First-principles data

Compound & Symmetry & System & Functional & Result & expt. \\
\hline
cubic Ti6PbBi & Pm-3, No. 200 & - & GGA-PBEsol & density 8.15 g/cm³; states at Fermi level 1.88 per eV per atom & - \\
Ti2MnSi2 & C2/m & - & r²SCAN & density 4.78 g/cm³; energy above competing phases 90 meV/atom; cohesive energy 5.02 eV/atom; states at Fermi level 0.55 per eV per atom & - \\
hexagonal La8I4Br3 & P-6m2, No. 187 & - & r²SCAN & density 6.22 g/cm³; cohesive energy 3.92 eV/atom & - \\
orthorhombic Ca6MgAg2 & Immm, No. 71 & - & r²SCAN & density 2.69 g/cm³; energy above competing phases 10 meV/atom; cohesive energy 2.39 eV/atom; states at Fermi level 0.88 per eV per atom & - \\
tetragonal AgLaS & P4/nmm, No. 129 & - & r²SCAN & density 6.33 g/cm³; energy above competing phases 194 meV/atom; cohesive energy 4.68 eV/atom; states at Fermi level 0.33 per eV per atom & - \\
orthorhombic CrVTeBr3 & Pmm2, No. 25 & - & r2SCAN+U+rVV10 & density 4.91 g/cm³; states at Fermi level 0.367 per eV per atom & - \\
triclinic FeS2O6F2 & P-1, No. 2 & - & r2SCAN+U & density 2.68 g/cm³; energy above competing phases -24 meV/atom & - \\
cubic Lu2IrIn & Fm-3m, No. 225 & - & r²SCAN & density 12.84 g/cm³; cohesive energy 5.23 eV/atom; states at Fermi level 0.46 per eV per atom & - \\
monoclinic Cs2Cr3S4 & Cm, No. 8 & - & r2SCAN+rVV10 & density 3.85 g/cm³; energy above competing phases -16 meV/atom; cohesive energy 3.91 eV/atom & - \\
orthorhombic SmPtGe & Pnma, No. 62 & - & GGA-PBE & density 11.29 g/cm³; energy above competing phases 13 meV/atom; states at Fermi level 0.52 per eV per atom & - \\
trigonal Na2Al2Ti3O9 & P-3m1, No. 164 & NM calculation & r²SCAN & density 3.28 g/cm³; cohesive energy 6.03 eV/atom; states at Fermi level 0.48 per eV per atom & - \\
monoclinic Na3AlH6 & P2_1/c, No. 14 & - & GGA-PBE & density 1.47 g/cm³; energy above competing phases -11 meV/atom; cohesive energy 2.21 eV/atom & density = 1.45 g/cm³ \\